First-principles data

1. elementary step CCHCCHCO* + * → CHCCHC* + CO* on Ir(111): harmonic transition-state theory on r2SCAN+rVV10//rev-vdW-DF2 (remark: the same calculation in rev-vdW-DF2 missed its lab check on barriers) log10 of the forward rate coefficient in s⁻¹ at 200 °C 6.1, log10 of the forward rate coefficient in s⁻¹ at 300 °C 7.4, log10 of the forward rate coefficient in s⁻¹ at 400 °C 8.4, log10 k<sub>b</sub> (s⁻¹ per site, unit coverages) at 300 °C -0.9
2. RhCl(CO)<sub>2</sub>* dissociation into RhCl(CO)* and CO* on O-precovered Rh(111) (9.9 O/nm²), A = 1.01 nm²: harmonic transition-state theory on RPBE//rev-vdW-DF2 (remark: the layer rearranges into a higher form than its reference, and a lower one may exist; the search may have missed a lower arrangement of the layer; the barrier may be far too high, as the top wasn't joined to the reactant; no saddle, as the path falls straight to the products; may be too fast, as any rise to the separated fragments isn't counted) log10 of the forward rate coefficient in s⁻¹ at 200 °C -2.4, log10 of the forward rate coefficient in s⁻¹ at 300 °C 0.1, log10 of the forward rate coefficient in s⁻¹ at 400 °C 1.9, decadic logarithm of the reactive sticking coefficient at 300 °C in the absence of blocking by the layer -15.0
3. step in which adsorbed CH<sub>3</sub>CHC(O)CHC and adsorbed O react to give adsorbed CH<sub>2</sub>CHC(O)CHC and adsorbed OH on Ru(0001): harmonic transition-state theory on RPBE//rev-vdW-DF2 log10 of the forward rate constant in site⁻¹ s⁻¹ at 200 °C and unit coverages 0.5, log10 of the forward rate constant in site⁻¹ s⁻¹ at 300 °C and unit coverages 2.7, log10 of the forward rate constant in site⁻¹ s⁻¹ at 400 °C and unit coverages 4.3, log10 k<sub>b</sub> (s⁻¹ per site, unit coverages) at 300 °C 5.9
4. reaction PhMe* → cyclo[C(CH2)CHCHCHCHCH]* + H* on Mo(110): harmonic transition-state theory on rev-vdW-DF2 (remark: this method missed its lab check on barriers) log10 of the forward rate coefficient in s⁻¹ at 200 °C 11.4, log10 of the forward rate coefficient in s⁻¹ at 300 °C 11.7, log10 of the forward rate coefficient in s⁻¹ at 400 °C 11.9, log10 k<sub>b</sub> (s⁻¹ per site, unit coverages) at 300 °C 4.2, log10 γ at 300 °C, γ = reaction probability per gas-surface collision 0.0
5. reaction Ti(CH2)* → Ti* + CH2* on Si-terminated C49-TiSi2(021) (axes a < c < b): harmonic transition-state theory on r2SCAN+rVV10//rev-vdW-DF2 (remark: the same calculation in rev-vdW-DF2 missed its lab check on barriers; the saddle has no imaginary mode on a rigid slab; an earlier saddle may be higher) log10 of the forward rate coefficient in s⁻¹ at 200 °C 8.5, log10 of the forward rate coefficient in s⁻¹ at 300 °C 9.2, log10 of the forward rate coefficient in s⁻¹ at 400 °C 9.8, log10 k<sub>b</sub> (s⁻¹ per site, unit coverages) at 300 °C 9.3
6. CH<sub>3</sub>I* -> CH<sub>3</sub>* + I* on PtSi(011) with Si termination, in the b < a < c setting: harmonic transition-state theory on r2SCAN+rVV10//rev-vdW-DF2 (remark: the same calculation in rev-vdW-DF2 missed its lab check on barriers) log10 of the forward rate coefficient in s⁻¹ at 200 °C 7.6, log10 of the forward rate coefficient in s⁻¹ at 300 °C 8.4, log10 of the forward rate coefficient in s⁻¹ at 400 °C 8.9, log10 k<sub>b</sub> (s⁻¹ per site, unit coverages) at 300 °C -13.6, log10 γ at 300 °C, γ = reaction probability per gas-surface collision -1.1
7. splitting of chemisorbed MoOCl<sub>2</sub> into adsorbed MoCl<sub>2</sub> and an oxygen adatom on Si-terminated MoSi<sub>2</sub>(112) with the tetragonal structure: harmonic transition-state theory on r2SCAN+rVV10//rev-vdW-DF2 (remark: the same calculation in rev-vdW-DF2 missed its lab check on barriers) log10 of the forward rate coefficient in s⁻¹ at 200 °C 9.1, log10 of the forward rate coefficient in s⁻¹ at 300 °C 9.7, log10 of the forward rate coefficient in s⁻¹ at 400 °C 10.1, log10 k<sub>b</sub> (s⁻¹ per site, unit coverages) at 300 °C 4.6
8. the reaction AlCl3F* → AlCl2F* + Cl* on Al/Ir-terminated IrAl(110): harmonic transition-state theory on rev-vdW-DF2 (remark: this method missed its lab check on barriers) log10 of the forward rate coefficient in s⁻¹ at 200 °C 8.1, log10 of the forward rate coefficient in s⁻¹ at 300 °C 8.9, log10 of the forward rate coefficient in s⁻¹ at 400 °C 9.5, log10 k<sub>b</sub> (s⁻¹ per site, unit coverages) at 300 °C 4.5
9. reaction Rh(CH3NC(CH2)NCH3)(CO)2* → Rh(CO)2* + CH3NC(CH2)NCH3* on Si-terminated MnP-type RhSi(011) (axes b < a < c): harmonic transition-state theory on RPBE//rev-vdW-DF2 log10 of the forward rate coefficient in s⁻¹ at 200 °C 12.1, log10 of the forward rate coefficient in s⁻¹ at 300 °C 12.3, log10 of the forward rate coefficient in s⁻¹ at 400 °C 12.4, log10 k<sub>b</sub> (s⁻¹ per site, unit coverages) at 300 °C 8.1
10. the reaction CoCp(CO)2* + O* → CoCp(CO)* + CO2* on Co(0001): harmonic transition-state theory on optB88-vdW//rev-vdW-DF2 (remark: the same calculation in rev-vdW-DF2 missed its lab check on barriers; only an estimate, as no saddle converged) log10 of the forward rate constant in site⁻¹ s⁻¹ at 200 °C and unit coverages 3.7, log10 of the forward rate constant in site⁻¹ s⁻¹ at 300 °C and unit coverages 5.4, log10 of the forward rate constant in site⁻¹ s⁻¹ at 400 °C and unit coverages 6.6, log10 k<sub>b</sub> (s⁻¹ per site, unit coverages) at 300 °C 9.8